compound & symmetry & case & method & remark & (0/+1) charge transition level above the VBM [eV] & donor ionization energy (0/+1) [eV] \\
\hline
V2O5 & Cmcm & Mo on V's site & r2SCAN+rVV10 with HSE06 band edges & further charges may be stable & 2.85 & 0.85 \\